Simulation summary

Task: estimate the r2SCAN meta-GGA result for ScAlO3 perovskite (Pnma).
Answer: large-polaron binding energy for holes 282 meV and electron Fröhlich polaron binding energy 439 meV

Task: estimate the r2SCAN meta-GGA result for Sc2TeSe2 (Immm).
Answer: large-polaron binding energy for holes 19 meV and electron Fröhlich polaron binding energy 27 meV

Task: estimate the r2SCAN meta-GGA result for geikielite (magnesium metatitanate).
Answer: large-polaron binding energy for holes 360 meV and electron Fröhlich polaron binding energy 466 meV

Q: What does r2SCAN meta-GGA give for trechmannite AgAsS2?
A: The large-polaron binding energy for holes is 34 meV and the electron Fröhlich polaron binding energy is 38 meV.

Q: What does r2SCAN meta-GGA give for AgCdGaTe3 (silver cadmium gallium telluride) (Cm)?
A: The large-polaron binding energy for holes is 7 meV and the electron Fröhlich polaron binding energy is 3 meV.

Q: What does r2SCAN meta-GGA give for molybdenum(VI) oxide (MoO3) (Pna2_1)?
A: The large-polaron binding energy for holes is 360 meV and the electron Fröhlich polaron binding energy is 131 meV.

Task: estimate the r2SCAN meta-GGA result for yttrium orthoaluminate (YAlO3) (Pnma).
Answer: large-polaron binding energy for holes 309 meV and electron Fröhlich polaron binding energy 308 meV

Q: What does r2SCAN meta-GGA give for ordered Mg0.75Zn0.25O (P4/mmm)?
A: The large-polaron binding energy for holes is 256 meV and the electron Fröhlich polaron binding energy is 132 meV.

Q: What does r2SCAN meta-GGA give for orthorhombic magnesium germanium nitride?
A: The large-polaron binding energy for holes is 131 meV and the electron Fröhlich polaron binding energy is 58 meV.

Q: What does r2SCAN meta-GGA give for Ga7BN8 (Cm)?
A: The large-polaron binding energy for holes is 119 meV and the electron Fröhlich polaron binding energy is 47 meV.

Task: estimate the r2SCAN meta-GGA result for ordered W0.25Mo0.75Se2 (P-6m2).
Answer: large-polaron binding energy for holes 1 meV and electron Fröhlich polaron binding energy 1 meV

Q: What does r2SCAN meta-GGA give for chalcopyrite AgGaSe2 (I-42d)?
A: The large-polaron binding energy for holes is 14 meV and the electron Fröhlich polaron binding energy is 7 meV.

Q: What does r2SCAN meta-GGA give for SiB3 (Imma)?
A: The large-polaron binding energy for holes is 8 meV and the electron Fröhlich polaron binding energy is 7 meV.

Q: What does r2SCAN meta-GGA give for Cu2HgSiSe4 (Pmn2_1)?
A: The large-polaron binding energy for holes is 10 meV and the electron Fröhlich polaron binding energy is 4 meV.

Q: What does r2SCAN meta-GGA give for stannite Cu2ZnSiTe4?
A: The large-polaron binding energy for holes is 4 meV and the electron Fröhlich polaron binding energy is 3 meV.

Task: estimate the r2SCAN meta-GGA result for ferroelectric orthorhombic hafnia.
Answer: large-polaron binding energy for holes 257 meV and electron Fröhlich polaron binding energy 255 meV